chlorine incorporated in place of oxygen in an amorphous InGaZnO4 network quenched at 3 kelvin per picosecond, where the removed O had bonds to Zn (2.02 and 2.10 Å) and In (2.07 and 2.12 Å)
functional: DD-PBE0
remark: a learned potential made the glass; not checked against measurements; one site in one model; includes a lasting rearrangement of the glass
reaction energy ΔE for V_O (charge 0) + ½Cl2 → filled site (charge +1) with EF at the conduction band minimum (negative if favourable): -1.04 eV
reaction energy ΔE for V_O (charge +2) + ½Cl2 → filled site (charge +1) with EF at the conduction band minimum (negative if favourable): -2.26 eV